Computed values

La3SeS2 in P-3m1, no. 164
functional: r2SCAN+rVV10
formation energy: -2.4 eV per atom

Ta2CdRa3O9 in P-3m1, no. 164
functional: r2SCAN meta-GGA
formation energy: -3.0 eV per atom

Pu2AcCs3Te6 in C2/m, no. 12
functional: r2SCAN+rVV10
formation energy: -1.6 eV per atom

Rh2Y5Ge in I4/mcm, no. 140
functional: r2SCAN meta-GGA
formation energy: -0.7 eV per atom

Sn3Pt4Ca2Sb in P-4m2, no. 115
functional: r2SCAN meta-GGA
formation energy: -0.8 eV per atom

Sn5SbTe4 in I4/mmm, no. 139
functional: r2SCAN+rVV10
formation energy: -0.2 eV per atom

AuCu2SiSe4 in I-42m, no. 121
functional: r2SCAN meta-GGA
formation energy: -0.3 eV per atom

NH4H2PO3 in P2_1/c, no. 14
functional: r2SCAN+rVV10
formation energy: -1.1 eV per atom

Pu3NaCs2O12 in R-3m, no. 166
functional: r2SCAN+U
formation energy: -2.3 eV per atom

AlAm2H7 in C2/c, no. 15
functional: r2SCAN meta-GGA
formation energy: -0.4 eV per atom

NbTi2Sc in P4/mmm, no. 123
functional: r2SCAN meta-GGA
formation energy: 0.1 eV per atom

VSe2 in R3m
functional: r2SCAN+rVV10
formation energy: -0.9 eV per atom

Rb2CuBrCl3 in Aea2
functional: r2SCAN+rVV10
formation energy: -1.6 eV per atom

V3C in Cmcm, no. 63
functional: r2SCAN meta-GGA
formation energy: -0.4 eV per atom

RhCo2W in Amm2, no. 38
functional: r2SCAN meta-GGA
formation energy: 0.0 eV per atom

Cs2H3AsSeO8 in P-1, no. 2
functional: r2SCAN meta-GGA
formation energy: -1.3 eV per atom

VNi3Pt4 in I4/mmm
functional: r2SCAN meta-GGA
formation energy: -0.3 eV per atom

PtIrP in P2_1/c, no. 14
functional: r2SCAN meta-GGA
formation energy: -0.4 eV per atom

Ga12MnY4 in Im-3m, no. 229
functional: r2SCAN meta-GGA
formation energy: -0.6 eV per atom

Pt3Cu3Al2 in Pmmm
functional: r2SCAN meta-GGA
formation energy: -0.6 eV per atom

MgNiTiO9P2 in Pnma, no. 62
functional: r2SCAN+U
formation energy: -2.6 eV per atom

Zn3AuAg4Ba2 in P-4m2, no. 115
functional: r2SCAN meta-GGA
formation energy: -0.2 eV per atom

PdAg in P-6m2
functional: r2SCAN meta-GGA
formation energy: -0.1 eV per atom

Ni4TiP2 in P4_2/mnm, no. 136
functional: r2SCAN meta-GGA
formation energy: -0.7 eV per atom